First-principles data

Formula  System  Functional  Remark  Result
α-cristobalite SiO2(101) with 4.9 single silanols per nm²  band of the O-H stretch of hydrogen-bonded OH bonded to Si (the lower in wavenumber of 2 such; one mode per cell) at the reacting site after the step O-SiH2I* + H2O → O-SiH2(OH)* + HI (earlier: SiH2I2 binds at O-H and loses I as HI), 1.6 nm² cell  rev-vdW-DF2  such values missed their lab check in r2SCAN+rVV10; the product may have lower forms  harmonic wavenumber 3285 cm-1
amorphous InGaZnO4 cooled from the melt at 270 K/ps  Zn atom (bonded to 4 O; 2.77 Å from the defect) at an O vacancy holding one H (charge +1; as H on metal; the missing O was bonded to 1 Ga and 3 Zn; nearest metals Ga at 1.8 Å, Zn at 2.1 Å, Zn at 2.3 Å, Zn at 2.8 Å and Zn at 2.9 Å)  r2SCAN meta-GGA  not checked against measurements; a learned potential made the glass; without the cell's charged background, about 0.2 eV higher per unit of positive charge; with the core hole its sign may differ  initial-state Zn 1s binding-energy shift (relative to its element's mean in the defect-free film) 0.65 eV; initial-state Zn 1s binding-energy shift (relative to the same atom without the defect) 0.55 eV